{"compound": "HfTmN₂", "space_group": "No. 141", "system": "(101) slab", "method": "r2SCAN meta-GGA", "surface energy σ [J/m^2]": 2.01}
{"compound": "ZrGeSi", "space_group": "No. 63", "system": "(021) slab", "method": "r2SCAN meta-GGA", "surface energy σ [J/m^2]": 1.23}
{"compound": "perovskite LuLaO₃", "system": "(001) slab", "method": "r2SCAN meta-GGA", "surface energy σ [J/m^2]": 1.30}
{"compound": "PaOBr3", "space_group": "C2/m", "system": "(201) surface", "method": "r2SCAN+rVV10", "surface energy σ [J/m^2]": 0.13}
{"compound": "Hf₂YN₃", "space_group": "No. 164", "system": "(011̄2) slab", "method": "r2SCAN meta-GGA", "surface energy σ [J/m^2]": 1.54}
{"compound": "HfN2", "space_group": "R-3m", "system": "(0001) surface", "method": "r2SCAN meta-GGA", "surface energy σ [J/m^2]": 0.84}
{"compound": "ZrSc₄N₄", "space_group": "No. 12", "system": "(001) slab", "method": "r2SCAN meta-GGA", "surface energy σ [J/m^2]": 1.79}
{"compound": "W₃Mg₄TeO₁₆", "space_group": "No. 3", "system": "(010) slab", "method": "r2SCAN meta-GGA", "surface energy σ [J/m^2]": 0.78}
{"compound": "La5NSe4", "space_group": "P-1", "system": "(1-10) surface", "method": "r2SCAN meta-GGA", "surface energy σ [J/m^2]": 0.69}
{"compound": "Ti₃GaTl₉O₁₂", "space_group": "No. 6", "system": "(101) slab", "method": "r2SCAN meta-GGA", "surface energy σ [J/m^2]": 0.16}
{"compound": "Bi2B3Br3", "space_group": "I4/mcm", "system": "(101) surface", "method": "r2SCAN+rVV10", "remark": "perhaps lowered by a distortion", "surface energy σ [J/m^2]": 0.20}
{"compound": "TiRe", "space_group": "Pm-3m", "system": "(100) surface", "method": "GGA-PBEsol", "surface energy σ [J/m^2]": 3.16}
{"compound": "BAsO₃", "space_group": "No. 147", "system": "(0001) slab", "method": "r2SCAN+rVV10", "surface energy σ [J/m^2]": 0.12}
{"compound": "CuCaN", "space_group": "No. 131", "system": "(103) slab", "method": "r2SCAN meta-GGA", "remark": "may be polar", "surface energy σ [J/m^2]": 1.36}
{"compound": "Na₃SbO₄", "space_group": "No. 13", "system": "(101̄) slab", "method": "r2SCAN meta-GGA", "surface energy σ [J/m^2]": 0.67}
{"compound": "SnWO4", "space_group": "Pbcn", "system": "(010) surface", "method": "r2SCAN+rVV10", "surface energy σ [J/m^2]": 0.28}